Q: What does MS2 give for tetragonal GeHfO8SiSn in I-4m2 (remark: doubtful: it includes the strain energy of another functional's geometry)?
A: The energy of mixing from HfSnSi2O8 and HfSnGe2O8 in the I-4m2 structure is 1.629 meV/atom.